Simulation summary

Li2RhSn (F-43m); DFT-PBEsol; formation energy from the elements -0.49 eV atom⁻¹
HfGeTe4 (Pmn21); DFT (r2SCAN); density ρ 6.38 g/cc; energy relative to the most stable decomposition products 10 meV per atom; cohesive energy of the solid 3.74 eV atom⁻¹; vs experimental value: HfGeTe4 (orthorhombic, Cmc21): density 7.35 g/cm³ (113 K, X-ray density)
ordered W0.5Mo0.5Se2 (P-6m2); r²SCAN, averaged at 300 K; average effective mass of holes 1.04 m_e
La2Cu2I (P63/mmc); r²SCAN+rVV10; formation energy from the elements -0.67 eV atom⁻¹
NaBaTeCl (P4/nmm); vdW-DF-cx; formation energy from the elements -1.81 eV atom⁻¹
ordered MnSe0.75S0.25 (P-43m); r²SCAN+rVV10; density ρ 4.31 g/cc; energy relative to the most stable decomposition products 21 meV per atom; cohesive energy of the solid 4.08 eV atom⁻¹
NbS2ICl (P-1); r²SCAN+rVV10; exfoliation energy normalised by in-plane area 14.8 meV/Å^2
Cs2KAlBr6 (Fm-3m); DFT (LDA); absorption length at 30.4 nm (TDDFT) 82.9 nm; absorption length at 58.4 nm (TDDFT) 15.2 nm; 30.4 nm reflectivity calculated with time-dependent DFT 0.44 %; 58.4 nm reflectivity calculated with time-dependent DFT 4.8 %; optical penetration depth at 30.4 nm divided by that at 58.4 nm 5.5